Q: What does DFT (r2SCAN) give for interstitial O paired with Ti substituting for Al in cubic Al [No. 225] (cell with 108 lattice sites, defect–defect distance 3.48 Å, 2 bridging host atoms, O 4-fold coordinated to Al)?
A: The d_min(O-Al) is 1.84 Å.